{"compound": "WC-type NbN", "space_group": "P-6m2", "system": "Y substituting for Nb, 1 in 18", "method": "MACE-MPA-0 (machine-learned potential)", "ΔE_sub [eV]": 0.8}
{"compound": "Ga3Mn2", "space_group": "P4/m", "system": "Ga-site Zn (next to 8 Ga and 4 Mn), substituted fraction x = 1/18", "method": "PET-OMat-S (machine-learned potential)", "ΔE_sub [eV]": -0.1}
{"compound": "V4NbZr", "space_group": "F-43m", "system": "Zr-site Hf, substituted fraction x = 1/4", "method": "PET-MAD-S 1.6 (machine-learned potential)", "ΔE_sub [eV]": 0.0}
{"compound": "CuAg2SbS4", "space_group": "I-42m", "system": "S-site I, substituted fraction x = 1/16", "method": "r²SCAN+D3(BJ)+SOC", "remark": "doubtful: it includes the strain energy of another functional's geometry", "ΔE_sub [eV]": 0.2}
{"compound": "Pd2B", "space_group": "Pnnm", "system": "Pd-site Cd, substituted fraction x = 1/16", "method": "r2SCAN meta-GGA", "ΔE_sub [eV]": 1.3}
{"compound": "FeGa3", "space_group": "P42/mnm", "system": "Zr substituting for Ga (2-fold site), 1 in 24", "method": "r2SCAN meta-GGA", "remark": "doubtful", "ΔE_sub [eV]": 0.3}
{"compound": "Sn7Ir5", "space_group": "I4mm", "system": "Sn-site Bi (site 1 of 3), substituted fraction x = 1/21", "method": "SevenNet-0 (machine-learned potential)", "ΔE_sub [eV]": 0.7}
{"compound": "Al4P2AsSb", "space_group": "Amm2", "system": "As-site Te, substituted fraction x = 1/6", "method": "DFT-LDA", "remark": "doubtful: it includes the strain energy of another functional's geometry", "ΔE_sub [eV]": 0.8}
{"compound": "Ge3SiC", "space_group": "C2/m", "system": "C-site B, substituted fraction x = 1/6", "method": "PET-OMAD-S (machine-learned potential)", "ΔE_sub [eV]": -1.5}
{"compound": "SnGe11", "space_group": "R3", "system": "Ge-site As (site 2 of 7), substituted fraction x = 1/44", "method": "DFT (PBEsol)", "ΔE_sub [eV]": 0.5}
{"compound": "InAu2Ca", "space_group": "Fm-3m", "system": "Au-site Cd, substituted fraction x = 1/16", "method": "r2SCAN meta-GGA", "ΔE_sub [eV]": 0.6}
{"compound": "MgO (magnesia)", "space_group": "Fm-3m", "system": "Mg-site Ag, substituted fraction x = 1/16", "method": "DFT (PBEsol)", "ΔE_sub [eV]": 6.7}